Simulation summary

When Ca2Pd5Cu2Ge (space group P4/mbm) is calculated with r²SCAN, the hyperbolic window width is 0.00 eV and the mean ε2 over 800–2500 nm (interband only, no Drude term) is 31. We ran r²SCAN + SOC on Heusler Co2VSn and found that its local orbital moment on Co for spin quantisation along the a axis is 0.032 Bohr magnetons and its local orbital moment on V for spin quantisation along the a axis is -0.002 Bohr magnetons. We ran r²SCAN on SrAgF5 (space group C2/c) and found that its E_f is -2.45 eV per atom. We ran r²SCAN on Ba2Sr2Pt (space group P4/mmm) and found that its interband part of Im ε(ω) at a photon energy of 0.5 eV is 27, its interband part of Im ε(ω) at a photon energy of 0.75 eV is 30, its interband part of Im ε(ω) at a photon energy of 1 eV is 23, its interband part of Im ε(ω) at a photon energy of 1.25 eV is 20, its interband part of Im ε(ω) at a photon energy of 1.5 eV is 16 and its interband part of Im ε(ω) at a photon energy of 2 eV is 6.9. We ran r²SCAN+rVV10 on Y6BiAs2Te3 (space group C2/m) and found that its Y 4d orbital occupancy per atom is 2.1, its Bi 6s orbital occupancy per atom is 1.6, its bismuth 6s band centre (filled states only, Fermi level at zero) is -11.45 eV, its Bi 6p orbital occupancy per atom is 3.9, its bismuth 6p band centre (filled states only, Fermi level at zero) is -2.82 eV and its As 4s orbital occupancy per atom is 1.5. We ran r²SCAN on Ca2MgCu4 (space group I4/mcm) and found that its interband part of Im ε(ω) at a photon energy of 0.5 eV is 130, its interband part of Im ε(ω) at a photon energy of 0.75 eV is 57, its interband part of Im ε(ω) at a photon energy of 1 eV is 25, its interband part of Im ε(ω) at a photon energy of 1.25 eV is 13, its interband part of Im ε(ω) at a photon energy of 1.5 eV is 9.0 and its interband part of Im ε(ω) at a photon energy of 2 eV is 9.2. We ran r²SCAN on Ni3TeSe (space group P21/m) and found that its volume is 16.0 Å^3/atom. We ran r²SCAN on Sc3CoGa (space group Fmmm) and found that its ρλ figure of merit along the worst transport axis is 34.8 ×10⁻¹⁶ Ω m². We ran r²SCAN on SrCa6Mg (space group Amm2) and found that its NN Ca–Mg separation is 3.80 angstrom, its Ca–Ca nearest-neighbor distance is 3.82 angstrom and its NN Sr–Ca separation is 3.83 angstrom. When Ca3Cu8Ga (space group R3m) is calculated with r²SCAN, the E_f is -0.09 eV per atom. We ran r²SCAN on SrAl2Si2O8 (space group C2/c) and found that its VB1–VB2 splitting is 0.00 eV. When K4U3Si4O17 (space group C2/m) is calculated with r²SCAN+U, the average QTAIM charge of K is 0.90 e, the average QTAIM charge of U is 2.84 e, the average QTAIM charge of Si is 3.31 e and the average QTAIM charge of O is -1.49 e. When TlPbInBr6 (space group P-31c) is calculated with r²SCAN+rVV10, the conduction-band density-of-states effective mass is 3.1 m_e, the electron effective density of states (Nc) at 300 K is 1.4e+20 cm⁻³, the energy separation between the two lowest conduction bands is 0.00 eV, the hole eff. mass is 1.2 m_e, the density of states effective mass of holes is 1.2 m_e and the effective density of states in the valence band at 300 K is 3.2e+19 cm⁻³. When Na3Ca2NbS6 (space group C2/m) is calculated with HSE06, the theoretical energy band gap is 1.93 eV. When V8Ga (space group Fmmm) is calculated with r²SCAN, the interband part of Im ε(ω) at a photon energy of 3 eV is 25 and the interband part of Im ε(ω) at a photon energy of 5 eV is 8.1. We ran r²SCAN+rVV10 on Sr3Sb (space group Pnma) and found that its volume is 42.8 Å^3/atom. We ran r²SCAN on Sc6C2OS3 (space group C2/m) and found that its CIELAB lightness L* is 59, its CIELAB a* is -11, its b* (CIELAB color) is -5 and its chroma in the CIE L*a*b* colour space is 12. When Y2ScGa (space group P4/mmm) is calculated with r²SCAN, the CIELAB lightness L* is 76, the CIELAB a* is 1, the b* (CIELAB color) is -2 and the chroma in the CIE L*a*b* colour space is 2. We ran r²SCAN+rVV10 on MgTe (space group P42/mnm) and found that its density is 3.63 g cm⁻³. Measurements on MgTe (wurtzite, P63mc) find a density of 3.86 g/cm³ (calculated (X-ray) density). When VMnGa (space group I4mm) is calculated with r²SCAN, the volume is 14.2 Å^3/atom. We ran r²SCAN on Bi6O7Cl3F (space group Pnma) and found that its average QTAIM charge of Bi is 1.95 e, its average QTAIM charge of O is -1.24 e, its average QTAIM charge of Cl is -0.75 e and its average QTAIM charge of F is -0.80 e. We ran r²SCAN on CaEuAl3O7 (space group P21) and found that its site-resolved magnetic moment (Eu) is 5.98 Bohr magnetons. We ran r²SCAN+rVV10 on CrSnTe3 (space group R-3) and found that its E_f is -0.26 eV per atom. We ran r²SCAN on Si2ON2 (space group Cmc21) and found that its average volume of silicon atoms by Bader partitioning is 3.0 Å3, its average volume of oxygen atoms by Bader partitioning is 17.9 Å3 and its average volume of nitrogen atoms by Bader partitioning is 17.5 Å3.